Calculations on BeSiAs2 (P-4m2) (start: r²SCAN) with G0W0 from r2SCAN yield a minimum direct band gap Eg (G0W0 on r2SCAN) of 1.87 eV and a difference between the direct and fundamental band gaps (G0W0 from r2SCAN) of 0.24 eV.